Computed values

Within r²SCAN+rVV10, tricarbonyl(trimethylenemethane)ruthenium adsorbed on a full inhibitor layer of aniline (bound by aniline → C6H6N* + ½ H2; 2.6 per nm²), less one molecule per cell, on Mo (110), bare (in-plane cell area 1.54 nm²) (remark: the adsorbed molecule has taken so much charge that it has all but reacted) is found to have a d_min(C_molecule–Mo_surface) of 2.13 angstrom, a vertical distance of the precursor's Ru above the undisturbed layer's highest heavy atom of 0.1 angstrom and a net charge of the adsorbed molecule by Bader charge analysis of -3.12 e.